{"formula": "Hf2N (dihafnium nitride)", "sg": "Pnnm", "xc": "rev-vdW-DF2", "remark": "without LO-TO splitting", "top zone-centre optical mode [1/cm]": 551}
{"formula": "BeZnGe2N4", "sg": "I-4", "case": "at 1.5 GPa", "xc": "r²SCAN", "remark": "without LO-TO splitting", "top zone-centre optical mode [1/cm]": 771}